Within GGA-PBEsol, In4Se3S (Pm-3m, no. 221) is found to have a ΔHf of -0.43 eV/atom.